Simulation summary

Crystal; Case; Method; Remark; Energy of the transition state with respect to the neutral site plus free H₂O [eV]; ΔE_FS vs. neutral site + H₂O(g) [eV]
regular C–C bond in the near-interface region of SiO₂-covered 4H-SiC polar surfaces (structural model 4); 1.1 Å into the 4H-SiC from interface 1, the Si face, (0001), of 4H-SiC against SiO2, total charge 0, reaction: C-C + H2O → C-OH + H-C; RPBE; "one path at one site in one model; not checked against measurements"; 4.04; 2.17